Computed values

According to PET-OMat-S+D3(BJ) (machine-learned potential), InTe (indium monotelluride) [P6̄m2] ((0001)-plane biaxial strain: +1.5%) has an energy relative to the unstrained structure of 3.036 meV per atom and a mean biaxial stress (tension positive) of 0.879 GPa. According to r2SCAN+D3(BJ), InAlPSb [R3m] ((0001)-plane biaxial strain: +1%) has an energy relative to the unstrained structure of 2.185 meV per atom and a mean biaxial stress (tension positive) of 1.316 GPa. According to PET-OMat-S (machine-learned potential), WMoAl10 [P312] (+6.75% shear strain between [11-20] and [1-100]) has an energy relative to the unstrained structure of 19.24 meV per atom and a τ of 5.393 GPa. At the DFT-PBEsol level, MgCdZn₂S₄ [P3m1] (under uniaxial strain of +3% in the [0001] direction, other dimensions fixed) shows an energy relative to the unstrained structure of 7.023 meV per atom and a uniaxial stress σ (positive in tension) of 3.469 GPa. According to rev-vdW-DF2, Mo₂S₂SeTe [P3m1] (-3% biaxial strain parallel to (0001), zero out-of-plane strain) has an energy relative to the unstrained structure of 27.93 meV per atom and a mean biaxial stress (tension positive) of -7.725 GPa. According to PET-OMat-S (machine-learned potential), LaRh₃ [R3̄m] (under uniaxial strain of +2% in the [112̄0] direction, other dimensions fixed) has an energy relative to the unstrained structure of 4.693 meV per atom and a uniaxial stress σ (positive in tension) of 3.998 GPa. According to vdW-DF-cx, Al₃NPAs [P3m1] (uniaxial [0001] strain of -0.75%) has an energy relative to the unstrained structure of 0.370 meV per atom and a uniaxial stress σ (positive in tension) of -1.062 GPa. At the DFT-PBEsol level, NbTi3Si8 [Pmm2] (-1% uniaxial strain along [100]) shows an energy relative to the unstrained structure of 1.075 meV per atom and a uniaxial stress σ (positive in tension) of -2.305 GPa. At the DFT-PBEsol level, an atomically thin sheet of CdCl₂ (cadmium(II) chloride) (isotropic in-plane strain of -1%) shows an energy relative to the unstrained structure of 1.086 meV per atom and an average in-plane stress (tensile positive) of -0.422 N/m. According to EAM (force field), Co₃Pd₅Ni₂ [P3m1] (under uniaxial strain of +3% in the [112̄0] direction, other dimensions fixed) has an energy relative to the unstrained structure of 8.703 meV per atom and a uniaxial stress σ (positive in tension) of 6.746 GPa. According to CHGNet 0.3.0 (machine-learned potential), Hf3TiN4 [Pm-3m] (+2.4% uniaxial strain along [111]) has an energy relative to the unstrained structure of 2.347 meV per atom and a uniaxial stress σ (positive in tension) of 2.916 GPa. At the DFT-r2SCAN level, KRbAl₂Ge₂O₈ [P3] (+3% biaxial strain parallel to (0001), zero out-of-plane strain) shows an energy relative to the unstrained structure of 9.628 meV per atom and a mean biaxial stress (tension positive) of 3.363 GPa.